Simulation summary

tantalum diselenide (R-3m, rhombohedral) | HSE06+D3(BJ) | lowest optical phonon at the zone centre (negative if imaginary): 154.7 cm⁻¹
CoAgTe4 (P2/m), at 0.5 GPa | PBEsol | density of states within about 0.2 eV of the Fermi level: 0.546 states/eV per atom
RbBa2TaO5 (Immm, orthorhombic) | MACE-MPA-0 (machine-learned potential) | energy of formation: -2.8 eV per atom
Ti3GaN2 (P63/mmc) | HSE06 | calculated band gap: 0.0 eV
LiFeF6 (R-3), +3.6% shear strain between [0001] and [11-20] | GW (G₀W₀@r2SCAN) | calculated band gap: 5.5 eV
CsLuS2O8 (P-3m1) | PBEsol | static permittivity: 7
ordered BeMgSe0.5Te1.5 (R3m, rhombohedral) | optB86b-vdW | energy of formation: -0.7 eV per atom
Au3Ag (Pmm2, orthorhombic), 1.5 GPa | HSE06 | calculated band gap: 0.0 eV
ordered GaP0.25As0.25Sb0.5 (P-4m2, tetragonal) | r²SCAN | lowest optical phonon at the zone centre (negative if imaginary): 54.90 cm⁻¹
Sc2Ta3TiFe6 (I4mm, tetragonal) | r2SCAN+rVV10 | energy of formation: -0.1 eV per atom
Tl2Ag2SeTe (P-6m2) | HISS | calculated band gap: 0.4 eV
Sr2Nb2Se7 (Cmc21, orthorhombic) | r²SCAN | lowest optical phonon at the zone centre (negative if imaginary): -66.21 cm⁻¹